DFT results

Crystal, Space group, Functional, Result
InVF₃, #221, r2SCAN+U, largest atomic moment 2.28 μB; magnetisation 0.00 T; lead of parallel spins over the best other order -30 meV per magnetic atom
Cr2VWO8, C2/m, r2SCAN+U fit to orders, spin-wave stiffness by the fit to orders 35 meV Å²
KNaS₂O₇, #5, HSE, magnetic moment 0.00 μB per atom
HfTaP, #62, r²SCAN, theoretical band gap 0.00 eV